DFT results

Within rev-vdW-DF2, AuCuBr6 (R-3, No. 148) (remark: without LO-TO splitting) is found to have a highest phonon wavenumber at q = 0 (without LO–TO splitting) of 189 cm⁻¹.